DFT results

1. rhombohedral V3Mo3Ge2 (R32, rhombohedral): AM05 density of states N(E) averaged over approximately E_F ± 0.2 eV 0.414 states/eV per atom